Computed values

Q: What does DFT (r2SCAN) give for a nearest-neighbor B<sub>Al</sub>–H<sub>i</sub> pair in AlN (defect charge of +1)?
A: The Bader charge of N (mean over 3 atoms 1.8 Å from the defect's centre) is -2.33 e, the Bader charge of N (one atom 1.9 Å from the defect's centre) is -1.99 e, the Bader charge of Al (one atom 2.9 Å from the defect's centre) is 2.40 e, the Bader charge of Al (mean over 5 atoms 3.0 Å from the defect's centre) is 2.40 e, the Bader charge of N (one atom 3.0 Å from the defect's centre) is -2.39 e and the Bader charge of Al (one atom 3.1 Å from the defect's centre) is 2.40 e.

Q: What does RPBE//rev-vdW-DF2 give for the dissociation of adsorbed HCOOH into adsorbed CHOH and O on CO-precovered Rh(111) (6.0 CO per nm²) (cell cross-section 1.01 nm^2) (remark: the clean surface's value is doubtful)?
A: The energy of the transition state less that on the clean surface, both relative to the gas is 0.19 eV.

Q: What does rev-vdW-DF2 with HSE06 band edges give for the point defect Cd<sub>C</sub> in diamond (C) (chemical potentials referenced to the elemental phases) (remark: not converged with the cell's size; not checked against measurements)?
A: The formation energy with Fermi level in mid gap is 15.37 eV and the most stable charge with Fermi level in mid gap is -1 e.

Task: estimate the RPBE result for a 4-atom Ta cluster on bare θ-TaN(0001), ending in Ta (not reacted with the substrate) (remark: the same calculation in r2SCAN+rVV10 missed its lab check).
Answer: energy of the heaped or upright form less the flat-lying form 1.44 eV

Q: What does HSE06-D3(BJ)//r²SCAN+rVV10 give for the reaction SiH3(nBu) → SiH2(nBu)* + H* (SiH3(nBu) = butylsilane) on a-Al<sub>2</sub>O<sub>3</sub> slab with 7.2 surface OH per nm² (simulation cell cross-section 1.11 nm²) (remark: r2SCAN+rVV10 missed its lab check on barriers; one patch of a glass that a learned potential made; the slab has a lower form)?
A: The transition-state energy (relative to the separated reactants) is 0.03 eV.

Task: estimate the DFT-LDA result for wurtzite-type Al<sub>0.75</sub>Sc<sub>0.25</sub>N doped with zinc on 8.33% of the cation sites and oxygen on 8.33% of the anion sites (σ = 0, Al<sub>32</sub>Sc<sub>12</sub>Zn<sub>4</sub>N<sub>44</sub>O<sub>4</sub> SQS (one configuration), homogeneous P reversal, wurtzite → h-BN-like → inverted wurtzite).
Answer: spontaneous polarization (half the charge switched along c) 113.3 μC/cm²

Q: What does r²SCAN+rVV10 give for Sr in place of Pb at the 180° domain wall on (100) in tetragonal PbTiO3 (with a and b clamped to SrTiO3, charge 0, defect at (0, 0, 0) of the non-polar parent's cell, one defect per 65 Å² of wall) (remark: not checked against measurements)?
A: The binding energy to the wall (positive if they attract) is 0.126 eV and the size of its energy difference between the two domains is 0.001 eV.

Q: What does DFT (r2SCAN) give for a Zn atom (bonded to 4 O; 3.46 Å from the defect) at an O vacancy holding two H (charge +2; as one H on metal and a hydroxyl; the missing O was bonded to 3 In; nearest metals In at 2.0 Å, In at 2.1 Å, In at 2.3 Å, Zn at 3.1 Å and In at 3.2 Å) in amorphous InGaZnO4 (remark: not checked against measurements; a learned potential made the glass; without the cell's charged background, about 0.2 eV higher per unit of positive charge; with the core hole its sign may differ)?
A: The initial-state Zn 1s binding-energy shift (relative to its element's mean in the defect-free film) is 0.40 eV and the initial-state Zn 1s binding-energy shift (relative to the same atom without the defect) is -0.08 eV.

Q: What does rev-vdW-DF2 give for the reaction cyclo[CH2CH2CH2CHCHCH]* → chd* + H* on Al-terminated Al3Ti(110) (chd: 1,3-cyclohexadiene) (remark: this method missed its lab check)?
A: The activation barrier from the adsorbed reactant is 1.21 eV.

Q: What does transition-state theory on rev-vdW-DF2//r²SCAN+rVV10 give for the reaction HfCp(NMe2)3 → C11H22HfN3* + H* (by C-H scission; HfCp(NMe2)3 = (cyclopentadienyl)tris(dimethylamido)hafnium) at a full inhibitor layer of (dimethylamino)trimethylsilane (bound by SiMe3(NMe2) → SiC5H14N* + ½ H2; 2.0 per nm²), less one molecule per cell, on bare W(110) surface (at a gas pressure of 10 Pa, in a 1.48 nm² simulation cell) (remark: not checked against measurements; an unconfirmed saddle; with estimated vibrations)?
A: The Arrhenius activation energy of the reaction from the adsorbed state (250 °C) is 0.89 eV, the log10 of the rate constant of the reaction from the adsorbed state in s⁻¹ (250 °C) is 4.6, the log10 of the reverse rate constant in s⁻¹ (250 °C) is 0.2 and the log10 of the reaction probability per collision (250 °C) is -0.9.

Q: What does LC-ωPBE-D3(BJ)/SMD//B3LYP-D4 give for the aqueous TaO(OH)<sub>2</sub>-OTaO(OH)<sub>2</sub> + H<sub>3</sub>PO<sub>4</sub> reaction (Ta–O cleavage, Ta<sub>2</sub>O<sub>5</sub> cluster model) (1 M etchant, 3 more waters treated explicitly, bond from the metal to the incoming group forms first) (remark: this method missed its lab check; the change with temperature is unreliable; the metal has fewer neighbors than in many solids, so may react far more easily than its film; the metal may hold too few waters; ωB97M-V's barriers on metals are below measured ones; forms with a further bridge, which can be much lower, were left out)?
A: The log10 of the Eyring rate per bond in s⁻¹ (80 °C, 1 mol/L of etchant) is 3.9 and the log10 of the Eyring rate per bond in s⁻¹ (160 °C, 1 mol/L of etchant) is 5.4.

Q: What does ωB97M(2)//PBE0-D3(BJ) give for gaseous WI3?
A: The energy of the broken-symmetry doublet relative to the quartet is 59.2 kJ/mol.

Q: What does RPBE//rev-vdW-DF2 give for adsorbed SiH<sub>3</sub>OC(CH<sub>3</sub>)(CHC(CH<sub>3</sub>)(O)) on Ni(111) (remark: the same calculation in rev-vdW-DF2 missed its lab check; a lower, chelated state may have been missed; some starts fell apart, so it may be short-lived)?
A: The adsorption energy (negative if bound) is 0.10 eV and the formation energy (against CH4(g), H2O(g), SiH4(g) and H2(g)) is 6.31 eV.

Task: estimate the hybrid DFT (HSE06) result for the point defect Os<sub>Si</sub> in beta-N<sub>4</sub>Si<sub>3</sub> [P6<sub>3</sub>/m] (lowest-energy configuration for each charge state) (remark: the supercell may bias an open shell's anisotropy; not checked against measurements).
Answer: lowest principal value of the elastic dipole (positive if it expands the crystal) (charge +1, Fermi level at the valence band top) 4.6 eV, middle principal value of the elastic dipole (positive if it expands the crystal) (charge +1, Fermi level at the valence band top) 13.2 eV and highest principal value of the elastic dipole (positive if it expands the crystal) (charge +1, Fermi level at the valence band top) 14.3 eV

Task: estimate the r²SCAN on r²SCAN+rVV10 geometries result for an F atom (bonded to Ta; F-Ta 1.84 Å) of intact adsorbed TaF5 on SiO<sub>2</sub>(101) (α-cristobalite, single SiOH: 4.9 nm⁻²) (surface coverage 0.61 nm⁻²).
Answer: Bader charge of F (ground state) -0.61 e, Bader charge of F (with the core hole, counting its charge) 0.08 e and adsorbate's gain of Bader electrons with the core hole (which overstates the charge transfer) 0.11

Task: estimate the r²SCAN+rVV10 result for a free-standing (101) film of 8 cation layers cut from polar orthorhombic (Pca21) Hf0.5Zr0.5O2 (polar axis c, Hf and Zr in alternate planes, with 5 H2O taken up on each face per 37 Å² cell) (remark: not checked against measurements; some molecules are loosely bound and turn easily; sensitive to the arrangement of H; the k-mesh can miss a band edge).
Answer: ionisation energy (polarization's positive face) 3.90 eV, ionisation energy (polarization's negative face) 7.63 eV, electron affinity (polarization's positive face) 0.76 eV, electron affinity (polarization's negative face) 4.49 eV and calculated band gap (counting any surface states) 3.14 eV

Task: estimate the harmonic transition-state theory on r²SCAN+rVV10//rev-vdW-DF2 result for the elementary step N<sub>2</sub>* → 2N* on Ru(0001) in the presence of 5.9 NH* per nm² (cell cross-section 1.02 nm^2) (remark: the same calculation in rev-vdW-DF2 missed its lab check on clean surfaces' barriers; the barrier may be too high, as the path starts above the reactants' lowest state).
Answer: log10 of the forward rate constant in s⁻¹ (200 °C) -9.6, log10 of the forward rate constant in s⁻¹ (300 °C) -5.9, log10 of the forward rate constant in s⁻¹ (400 °C) -3.2, log10 of the backward rate constant in s⁻¹ (300 °C, per site at unit coverages) -10.2 and log10 of the reaction probability per collision from the gas (300 °C, if the layer doesn't block it) -13.6

Task: estimate the LAK on r²SCAN geometries result for Ga-substituted 4H-SiC (P63mc, 2.08% of Si atoms replaced, dopant density 1.0×10²¹ cm⁻³) (periodic neutral impurity centers of 3m symmetry, hexagonal site with a first shell of 4 C, pristine r2SCAN lattice vectors, non-SOC calculation) (remark: not checked against measurements; another form is close in energy, and other methods may prefer it).
Answer: shift on doping of the lowest level into which the valence band edge splits -0.471 eV, spectral weight of the lowest level into which the valence band edge splits 8 %, shift on doping of the second-lowest level into which the valence band edge splits 0.098 eV and spectral weight of the second-lowest level into which the valence band edge splits 90 %

Q: What does r²SCAN + a Boltzmann size-effect model give for Al<sub>3</sub>Pt<sub>2</sub> [P-3m1] ((10-11) single crystal, transport along [-12-10], fully diffuse surface scattering (p = 0)) (remark: not checked against measurements; its bulk resistivity comes from a calculation that missed its lab check)?
A: The square-wire resistivity at 295 K (5 nm wide) is 28.5 μΩ cm, the square-wire resistivity at 295 K (10 nm wide) is 17.2 μΩ cm and the square-wire resistivity at 295 K (20 nm wide) is 11.2 μΩ cm.

Q: What does DFT (r2SCAN) give for a Ga atom (bonded to 4 O; 3.76 Å from the defect) at interstitial H (charge -1; as H on metal; nearest metals Ga at 1.6 Å, In at 2.2 Å, Ga at 3.0 Å, Zn at 3.0 Å and Ga at 3.3 Å) in amorphous indium gallium zinc oxide with an atomic ratio of In:Ga:Zn = 2:3:1 (remark: such values missed their lab check; a learned potential made the glass; usually not the lowest form at this charge; includes a lasting rearrangement of the glass)?
A: The quadrupole coupling C_Q of ⁷¹Ga is -12.5 MHz and the field-gradient asymmetry η is 0.66.

Q: What does DFT (PBEsol) give for B substituting for Si at the coincidence interface of Si-terminated NiSi2(111) with Ti-terminated TiN(111) (1 solute per 0.88 nm², 7:12 surface unit cell match, twist angle 10.9°, TiN strain -2.8% and -2.8%) (remark: not checked against measurements; an idealized interface, with no sites tried inside the TiN)?
A: The segregation energy from a substitutional site in bulk NiSi2 (negative if bound) (most stable site) is -0.80 eV.

Q: What does ωB97M-V/SMD//B3LYP-D4 with 12 explicit outer waters and a learned potential's vibrations give for the aqueous conversion of [Zn(C2H7NO)(OH)(H2O)]⁺ (tetrahedral, singlet, ligand bound by 1 alcohol OH and 1 amine N, protonated at coordinated alcohol O) to [Zn(C2H7NO)(OH)(H2O)3]⁺ (square pyramidal, singlet, ligand bound by 1 amine N, protonated at alcohol O) (balanced by liquid water; ligand, in any protonation state: ethanolamine) (remark: not checked against measurements; unsure by about 10 kJ/mol)?
A: The standard Gibbs energy change at 25 °C is 3.0 kJ/mol.

Task: estimate the DFT (r2SCAN) result for a W atom (bonded to 2 O at 2.00 to 2.29 Å and 7 W at 2.65 to 3.10 Å; in the electrode's outer plane that the polarization points towards) in a stack of W(001)/o-Hf<sub>0.5</sub>Zr<sub>0.5</sub>O<sub>2</sub>/W(001) capacitor with an excess of 6.0 O/nm² (remark: one small model of the interface; the stack has a lower, rebuilt form).
Answer: Bader charge of W (ground state) 0.57 e

Task: estimate the r²SCAN+rVV10 result for a slab model of the tetragonal HfO<sub>2</sub> (100) surface (P42/nmc, free-standing, 12 cation layers) (pristine surface, indexed using lattice parameters 3.6, 3.6 and 5.2 Å) (remark: this method missed its lab check; it may have no barrier to the lower form; only metastable).
Answer: change from the bulk in the spacing between cation layers 1 and 2 (counted from the face with the higher vacuum level) -16.0 %, change from the bulk in the spacing between cation layers 2 and 3 (counted from the face with the higher vacuum level) 9.8 %, change from the bulk in the spacing between cation layers 3 and 4 (counted from the face with the higher vacuum level) -4.1 %, change from the bulk in the spacing between cation layers 4 and 5 (counted from the face with the higher vacuum level) 4.0 %, change from the bulk in the spacing between cation layers 5 and 6 (counted from the face with the higher vacuum level) -4.5 % and change from the bulk in the spacing between cation layers 6 and 7 (counted from the face with the higher vacuum level) 7.2 %

Task: estimate the RPBE on r²SCAN geometries result for vacancy-assisted Ta migration in Al<sub>2</sub>Cu [I4/mcm] (substitutional on the Al site, paired with an Al vacancy, chemical potentials limited by the elemental phases or spontaneous vacancy formation, competing compounds neglected) (remark: the same calculation in r2SCAN missed its lab check; diffusion in real samples may be far faster).
Answer: activation energy of diffusion with equilibrium vacancies (Cu-rich) 1.81 eV and activation energy of diffusion with equilibrium vacancies (Al-rich) 2.04 eV

Task: estimate the TASK on r²SCAN geometries result for Si (Fd-3m) with Tl on 1.56% of the Si sites (7.7×10²⁰ cm⁻³) (periodic array of neutral dopants, at the undoped r2SCAN lattice, no spin-orbit coupling) (remark: the same calculation in HSE06 missed its lab check).
Answer: calculated change in the band gap on doping (between the host-like band edges) -0.200 eV

Q: What does rev-vdW-DF2 give for MoO(OH)I<sub>2</sub>* → MoOI<sub>2</sub>* + OH* on Mo(110) (remark: this method puts whole depositions too far uphill)?
A: The reaction energy (each species adsorbed separately) is -0.22 eV.

Task: estimate the r²SCAN+rVV10//rev-vdW-DF2 result for the reaction Al(N(CH3)2)I* → Al(N(CH3)2)* + I* on Al/Sc-terminated Al3Sc(111) (remark: this method puts whole depositions too far uphill).
Answer: reaction energy (each species adsorbed separately) 0.05 eV

Q: What does harmonic transition-state theory on r²SCAN+rVV10//rev-vdW-DF2 give for the elementary step CHCC* + * → CH* + C2* on Al-terminated RuAl(100) (remark: the same calculation in rev-vdW-DF2 missed its lab check on barriers)?
A: The log10 of the forward rate constant in s⁻¹ (200 °C) is -5.9, the log10 of the forward rate constant in s⁻¹ (300 °C) is -2.6, the log10 of the forward rate constant in s⁻¹ (400 °C) is -0.2 and the log10 of the backward rate constant in s⁻¹ (300 °C, per site at unit coverages) is 2.5.

Q: What does PBEsol on HSE06 geometries give for the point defect Sc<sub>i</sub> in Si (charge +1, spin 1, about C3v symmetry, nucleus: Si with 4 Si at 2.31 to 2.44 Å and 1 Sc at 2.55 Å, 2.55 Å from the atom with the most spin) (remark: the ground state is unsure)?
A: The net spin on the atom (in its Voronoi cell) is 0.046 electrons.

Q: What does LAK ΔSCF on r²SCAN geometries give for an O atom (neighbours Zn at 2.04 Å (which has 4 O), In at 2.15 Å (6 O), In at 2.18 Å (6 O), In at 2.41 Å (6 O)) in amorphous In-Zn-O with In:Zn = 1:1 (defect-free, melt-quenched sample 4) (remark: not checked against measurements; a learned potential made the glass)?
A: The core-level O 1s binding-energy shift (relative to its element's mean in the defect-free film) is -0.32 eV.

Q: What does scalar-relativistic r²SCAN give for an isolated V⁰–Cs⁰ atom pair (energetically lowest electronic state obtained)?
A: The highest occupied orbital energy (1.3 Å apart) is -3.10 eV, the highest occupied orbital energy (1.4 Å apart) is -3.33 eV, the highest occupied orbital energy (1.5 Å apart) is -3.26 eV, the highest occupied orbital energy (1.6 Å apart) is -3.12 eV, the highest occupied orbital energy (1.8 Å apart) is -2.88 eV and the highest occupied orbital energy (2 Å apart) is -2.42 eV.